Calculated properties

Calculations on monoclinic Cs2PaSc2Te6 (space group No. 12) with r2SCAN+rVV10 yield a net magnetic moment μ of 0.09 μ_B/atom.

Calculations on Ba2MgIn4Al3 (space group P-4m2) with DFT-r2SCAN yield a shear modulus of 30.8 GPa, a modulus of elasticity of 75.3 GPa, a Poisson's ratio (μ) of 0.22, a ρ of 5.13 g/cm3, an inverse volume compressibility of 45.2 GPa and a universal elastic anisotropy index of 0.14.

With DFT-r2SCAN, we obtain for tetragonal CrNPtTi2 (space group No. 123) a magnitude of the Cr spin magnetic moment with spin-orbit coupling of 2.30 Bohr magnetons.

Calculations on Cs2H2Cl3F (space group Fmm2) with r2SCAN+rVV10 yield a Cs 5p electron count per atom (filled states) of 6.0, a VBM-referenced center of mass of the occupied Cs 5p partial DOS of -6.17 eV, a H 1s electron count per atom (filled states) of 0.4, a VBM-referenced center of mass of the occupied H 1s partial DOS of -5.46 eV, a Cl 3p electron count per atom (filled states) of 5.6 and a VBM-referenced center of mass of the occupied Cl 3p partial DOS of -1.01 eV.

Calculations on monoclinic LaRb3Te6U2 (space group No. 12) with r2SCAN+rVV10 shifted to the HSE06 gap yield a RI (long-wavelength limit) of 2.51, an optical dielectric constant of 6.31, an index of refraction at 589 nm of 2.40, a long-wavelength birefringence of 0.354, a birefringence (λ = 589 nm) of 0.158 and a threshold energy for direct absorption of 1 per micrometer of 1.44 eV.

Calculations on monoclinic Al2Ba5Ge7 (space group No. 12) with DFT-r2SCAN yield a 5d-projected local density of states at the Fermi level per eV per barium atom of 0.42, a 3p-projected local density of states at the Fermi level per eV per aluminum atom of 0.21, a 4s-projected local density of states at the Fermi level per eV per germanium atom of 0.021 and a 4p-projected local density of states at the Fermi level per eV per germanium atom of 0.21.

Calculations on orthorhombic Cu6MgZn5 (space group No. 65) with DFT-r2SCAN yield an interband ε2 at 3 eV of 14 and an interband ε2 at 5 eV of 4.6.

Calculations on rhombohedral ErNaS2 (space group No. 166) with DFT-r2SCAN yield an absolute value of the nuclear quadrupole coupling constant of sulfur of 0.083 MHz and a highest S NQR frequency of 0.041 MHz.

Calculations on tetragonal AlCa2Cu4Zn3 (space group No. 115) with DFT-r2SCAN yield a spectral extent of optical hyperbolicity of 0.00 eV and an average imaginary part of the interband relative permittivity (800–2500 nm) of 45.

Calculations on hexagonal ScSnZn (space group No. 194) with DFT-r2SCAN yield an absolute value of the nuclear quadrupole coupling constant of zinc of 8.42 MHz, a highest Zn NQR frequency of 2.53 MHz, a principal EFG component Vzz at the Sn site of 2.74 ×10²¹ V/m² and a ηQ(Sn) of 0.00.

With DFT-r2SCAN, we obtain for monoclinic Ga3Pd5Pt2 (space group No. 12) a calculated band gap in the presence of spin-orbit coupling of 0.00 eV.

With DFT-r2SCAN, we obtain for monoclinic Cl5Gd3O6Si2 (space group No. 12) a mean Bader charge on gadolinium atoms of 2.21 e, a mean Bader charge on silicon atoms of 3.34 e, a mean Bader charge on oxygen atoms of -1.60 e and a mean Bader charge on chlorine atoms of -0.74 e.